crystal & space group & theory & E$_{form}$ [eV/atom] \\
\hline
orthorhombic BeCs$_2$SiS$_4$ & Fddd, No. 70 & r2SCAN+rVV10 & -1.34 \\